Calculated properties

- TiVTaS6 (P3m1): r2SCAN+D3(BJ) electronic density of states near the Fermi level (within about 0.2 eV) 0.370 states/eV per atom, DOS spin polarization near E$_{F}$ 41.55 %, Hill shear modulus 30.63 GPa, aggregate Young's modulus Y (VRH) 75.36 GPa, c$_{11}$ 151.7 GPa, c$_{12}$ 43.84 GPa
- In$_{3}$Ga$_{5}$P$_{8}$ (#156): EV93 calculated energy band gap 1.1 eV
- ZnAg3Zr4Bi4 (I4mm): hybrid DFT (HSE06) calculated energy band gap 0.0 eV
- InScY$_{2}$N$_{4}$ (#65), (001) in-plane biaxial strain of +1.2%: DFT (r2SCAN) (remark: without LO-TO splitting) highest optical phonon frequency at Γ 617 cm^-1